## amorphous mixed oxide of indium, gallium and zinc in the atomic proportions 2:2:1, Zn atom (bonded to 4 O at 1.88 to 2.10 Å), sample 3, generated by quenching, no defect introduced
r2SCAN with semicore states results
remark: such values missed their lab check; a learned potential made the glass
⁶⁷Zn quadrupolar coupling constant C_Q: -21.4 MHz